Calculated properties

Task: estimate the rev-vdW-DF2 result for BiSb3S2Se2Te2 in Cm.
Answer: formation energy referenced to the C2/m phases of Sb₂SSeTe and Bi₂SSeTe -1.846 meV per atom

Task: estimate the MACE-MPA-0 (machine-learned potential) result for rhombohedral W₇Cr₆ in R3̄m, No. 166.
Answer: Hill shear modulus 97.73 GPa, E_VRH 261.2 GPa, C11 387.7 GPa, C12 198.9 GPa, C13 200.9 GPa and C33 417.3 GPa